Computed values

| compound | symmetry | system | functional | result |
|---|---|---|---|---|
| BaAs2O6 | P63/mcm | at 300 K | r2SCAN | lattice thermal conductivity (a) 16 W/(m K); lattice thermal conductivity (b) 16 W/(m K); lattice thermal conductivity (c) 6.5 W/(m K) |
| Ba2Fe(BO3)2 | P-1 | at 600 K | r2SCAN+U | frequency below which heat is carried (50%) 54 cm-1; frequency below which heat is carried (90%) 299 cm-1 |